Calculated properties

According to r²SCAN+U, MnZrO3 [R3c] (at T = 300 K) has a lattice thermal conductivity κL of an individual 100 nm crystallite along the a axis of 4.4 W m-1 K-1, a lattice thermal conductivity along the b axis within a single 100 nm grain of 4.4 W m-1 K-1 and a c-axis κph within one 100 nm crystallite of 4.8 W m-1 K-1.
At the r²SCAN level, PdSb2O6 [P42/mnm] (at T = 300 K) shows a lattice thermal conductivity κL of an individual 100 nm crystallite along the a axis of 14 W m-1 K-1, a lattice thermal conductivity along the b axis within a single 100 nm grain of 14 W m-1 K-1 and a c-axis κph within one 100 nm crystallite of 14 W m-1 K-1.
According to r²SCAN, Bi2MgHfO6 [P21/c] (at T = 300 K) has a lattice thermal conductivity κL of an individual 100 nm crystallite along the a axis of 1.6 W m-1 K-1, a lattice thermal conductivity along the b axis within a single 100 nm grain of 1.5 W m-1 K-1 and a c-axis κph within one 100 nm crystallite of 1.5 W m-1 K-1.
At the r²SCAN level, ordered Ga0.5Al0.5O [R-3m] (at T = 300 K) (remark: These force constants put the top of the spectrum at 736 cm⁻¹, where frozen waves give 822, so the fit is doubtful) shows a lattice thermal conductivity κL of an individual 100 nm crystallite along the a axis of 31 W m-1 K-1, a lattice thermal conductivity along the b axis within a single 100 nm grain of 31 W m-1 K-1 and a c-axis κph within one 100 nm crystallite of 7.0 W m-1 K-1.
According to r²SCAN, LiUO2(BO3) [P21/c] (at T = 300 K) has a lattice thermal conductivity κL of an individual 100 nm crystallite along the a axis of 1.4 W m-1 K-1, a lattice thermal conductivity along the b axis within a single 100 nm grain of 2.0 W m-1 K-1 and a c-axis κph within one 100 nm crystallite of 3.6 W m-1 K-1.
At the r²SCAN level, TmBi2O4Cl [P4/mmm] (at T = 300 K) shows a lattice thermal conductivity κL of an individual 100 nm crystallite along the a axis of 6.7 W m-1 K-1, a lattice thermal conductivity along the b axis within a single 100 nm grain of 6.7 W m-1 K-1 and a c-axis κph within one 100 nm crystallite of 0.82 W m-1 K-1.
At the r²SCAN+U level, Fe(PO4)F [C2/c] (at 600 K) shows a lattice thermal conductivity κL of an individual 100 nm crystallite along the a axis of 2.4 W m-1 K-1, a lattice thermal conductivity along the b axis within a single 100 nm grain of 1.1 W m-1 K-1 and a c-axis κph within one 100 nm crystallite of 2.2 W m-1 K-1.
At the r²SCAN+rVV10 level, CaIn2Se4 [Cccm] (at T = 300 K) shows a lattice thermal conductivity κL of an individual 100 nm crystallite along the a axis of 1.6 W m-1 K-1, a lattice thermal conductivity along the b axis within a single 100 nm grain of 0.74 W m-1 K-1 and a c-axis κph within one 100 nm crystallite of 0.68 W m-1 K-1.
At the r²SCAN level, strontium selenate [P21/c] (at T = 300 K) shows a lattice thermal conductivity κL of an individual 100 nm crystallite along the a axis of 1.6 W m-1 K-1, a lattice thermal conductivity along the b axis within a single 100 nm grain of 1.3 W m-1 K-1 and a c-axis κph within one 100 nm crystallite of 1.4 W m-1 K-1.
At the r²SCAN level, CaCuO2 [P4/mmm] (at T = 300 K) shows a lattice thermal conductivity κL of an individual 100 nm crystallite along the a axis of 9.1 W m-1 K-1, a lattice thermal conductivity along the b axis within a single 100 nm grain of 9.1 W m-1 K-1 and a c-axis κph within one 100 nm crystallite of 7.0 W m-1 K-1.
At the r²SCAN level, BaCa4Co2N4 [P4/ncc] (at 300 K) shows a lattice thermal conductivity κL of an individual 100 nm crystallite along the a axis of 2.2 W m-1 K-1, a lattice thermal conductivity along the b axis within a single 100 nm grain of 2.2 W m-1 K-1 and a c-axis κph within one 100 nm crystallite of 3.7 W m-1 K-1.
According to r²SCAN+U, V2SiO4 [Pnma] (at T = 300 K) has a lattice thermal conductivity κL of an individual 100 nm crystallite along the a axis of 7.3 W m-1 K-1, a lattice thermal conductivity along the b axis within a single 100 nm grain of 10 W m-1 K-1 and a c-axis κph within one 100 nm crystallite of 13 W m-1 K-1.
At the r²SCAN level, silver(III) fluoride [Pnma] (at T = 300 K) shows a lattice thermal conductivity κL of an individual 100 nm crystallite along the a axis of 4.2 W m-1 K-1, a lattice thermal conductivity along the b axis within a single 100 nm grain of 3.6 W m-1 K-1 and a c-axis κph within one 100 nm crystallite of 3.5 W m-1 K-1.
According to r²SCAN, La2Cu2O5 [P42/m] (at T = 600 K) has a lattice thermal conductivity κL of an individual 100 nm crystallite along the a axis of 2.5 W m-1 K-1, a lattice thermal conductivity along the b axis within a single 100 nm grain of 2.5 W m-1 K-1 and a c-axis κph within one 100 nm crystallite of 3.0 W m-1 K-1.
At the r²SCAN+rVV10 level, Tl4ThTe4 [C2/m] (at T = 300 K) shows a lattice thermal conductivity κL of an individual 100 nm crystallite along the a axis of 0.30 W m-1 K-1, a lattice thermal conductivity along the b axis within a single 100 nm grain of 0.47 W m-1 K-1 and a c-axis κph within one 100 nm crystallite of 0.31 W m-1 K-1.
According to r²SCAN, RhSnS [P21/c] (at 300 K) has a lattice thermal conductivity κL of an individual 100 nm crystallite along the a axis of 6.2 W m-1 K-1, a lattice thermal conductivity along the b axis within a single 100 nm grain of 6.5 W m-1 K-1 and a c-axis κph within one 100 nm crystallite of 6.2 W m-1 K-1.
At the r²SCAN level, Be2Ge2AsP3 [C2] (at 300 K) shows a lattice thermal conductivity κL of an individual 100 nm crystallite along the a axis of 14 W m-1 K-1, a lattice thermal conductivity along the b axis within a single 100 nm grain of 13 W m-1 K-1 and a c-axis κph within one 100 nm crystallite of 14 W m-1 K-1.
According to r²SCAN, Ba2SrF6 [Immm] (at T = 300 K) has a lattice thermal conductivity κL of an individual 100 nm crystallite along the a axis of 3.4 W m-1 K-1, a lattice thermal conductivity along the b axis within a single 100 nm grain of 3.0 W m-1 K-1 and a c-axis κph within one 100 nm crystallite of 3.0 W m-1 K-1.
At the r²SCAN level, Mg2GeS4 [Pnma] (at 300 K) shows a lattice thermal conductivity κL of an individual 100 nm crystallite along the a axis of 2.0 W m-1 K-1, a lattice thermal conductivity along the b axis within a single 100 nm grain of 2.9 W m-1 K-1 and a c-axis κph within one 100 nm crystallite of 3.6 W m-1 K-1.
At the r²SCAN+rVV10 level, ordered Cs0.5Li0.5Cl [C2/c] (at T = 300 K) shows a lattice thermal conductivity κL of an individual 100 nm crystallite along the a axis of 0.47 W m-1 K-1, a lattice thermal conductivity along the b axis within a single 100 nm grain of 0.36 W m-1 K-1 and a c-axis κph within one 100 nm crystallite of 0.57 W m-1 K-1.
According to r²SCAN, ordered Sr0.5Ca1.5Ge [Pmc21] (at T = 600 K) has a lattice thermal conductivity κL of an individual 100 nm crystallite along the a axis of 0.72 W m-1 K-1, a lattice thermal conductivity along the b axis within a single 100 nm grain of 0.68 W m-1 K-1 and a c-axis κph within one 100 nm crystallite of 0.70 W m-1 K-1.
At the r²SCAN+U level, iron(II) orthogermanate [I41/a] (at T = 600 K) shows a lattice thermal conductivity κL of an individual 100 nm crystallite along the a axis of 5.2 W m-1 K-1, a lattice thermal conductivity along the b axis within a single 100 nm grain of 5.2 W m-1 K-1 and a c-axis κph within one 100 nm crystallite of 4.9 W m-1 K-1.
At the r²SCAN level, La2ScAlO6 [P21/c] (at T = 300 K) shows a lattice thermal conductivity κL of an individual 100 nm crystallite along the a axis of 3.6 W m-1 K-1, a lattice thermal conductivity along the b axis within a single 100 nm grain of 3.5 W m-1 K-1 and a c-axis κph within one 100 nm crystallite of 3.2 W m-1 K-1.
At the r²SCAN level, octalithium stannate [R-3] (at T = 300 K) shows a lattice thermal conductivity κL of an individual 100 nm crystallite along the a axis of 4.0 W m-1 K-1, a lattice thermal conductivity along the b axis within a single 100 nm grain of 4.0 W m-1 K-1 and a c-axis κph within one 100 nm crystallite of 4.6 W m-1 K-1.
According to r²SCAN, YMgCrS4 [Imma] (at T = 300 K) has a lattice thermal conductivity κL of an individual 100 nm crystallite along the a axis of 4.5 W m-1 K-1, a lattice thermal conductivity along the b axis within a single 100 nm grain of 5.0 W m-1 K-1 and a c-axis κph within one 100 nm crystallite of 3.6 W m-1 K-1.
According to r²SCAN, VRhAs [Pnma] (at T = 600 K) has a lattice thermal conductivity κL of an individual 100 nm crystallite along the a axis of 2.7 W m-1 K-1, a lattice thermal conductivity along the b axis within a single 100 nm grain of 3.2 W m-1 K-1 and a c-axis κph within one 100 nm crystallite of 2.9 W m-1 K-1.
At the r²SCAN+U level, SrMg14FeO16 [Pmmm] (at T = 300 K) shows a lattice thermal conductivity κL of an individual 100 nm crystallite along the a axis of 2.5 W m-1 K-1, a lattice thermal conductivity along the b axis within a single 100 nm grain of 2.7 W m-1 K-1 and a c-axis κph within one 100 nm crystallite of 2.2 W m-1 K-1.
At the r²SCAN+rVV10 level, Sr2CaTe3 [P-3m1] (at T = 300 K) shows a lattice thermal conductivity κL of an individual 100 nm crystallite along the a axis of 4.5 W m-1 K-1, a lattice thermal conductivity along the b axis within a single 100 nm grain of 4.5 W m-1 K-1 and a c-axis κph within one 100 nm crystallite of 4.4 W m-1 K-1.
At the r²SCAN+rVV10 level, PtSe2O5 [C2/c] (at T = 600 K) shows a lattice thermal conductivity κL of an individual 100 nm crystallite along the a axis of 1.0 W m-1 K-1, a lattice thermal conductivity along the b axis within a single 100 nm grain of 1.5 W m-1 K-1 and a c-axis κph within one 100 nm crystallite of 2.3 W m-1 K-1.
At the r²SCAN+rVV10 level, Tl3AsS4 [Pnma] (at 300 K) shows a lattice thermal conductivity κL of an individual 100 nm crystallite along the a axis of 0.30 W m-1 K-1, a lattice thermal conductivity along the b axis within a single 100 nm grain of 0.28 W m-1 K-1 and a c-axis κph within one 100 nm crystallite of 0.26 W m-1 K-1.
At the r²SCAN level, BaMgAsF [P4/nmm] (at T = 300 K) shows a lattice thermal conductivity κL of an individual 100 nm crystallite along the a axis of 4.7 W m-1 K-1, a lattice thermal conductivity along the b axis within a single 100 nm grain of 4.7 W m-1 K-1 and a c-axis κph within one 100 nm crystallite of 1.2 W m-1 K-1.
At the r²SCAN+rVV10 level, BaYTe2F [P4/mmm] (at 300 K) shows a lattice thermal conductivity κL of an individual 100 nm crystallite along the a axis of 2.0 W m-1 K-1, a lattice thermal conductivity along the b axis within a single 100 nm grain of 2.0 W m-1 K-1 and a c-axis κph within one 100 nm crystallite of 4.2 W m-1 K-1.